First-principles data

When C₄H₈CuN₂O₄ (space group P2₁/c, no. 14) is calculated with r²SCAN+D3(BJ), the hole effective mass mh* harmonically averaged over directions is 4.400 m_e and the max. atomic spin moment ms is 0.667 Bohr magnetons.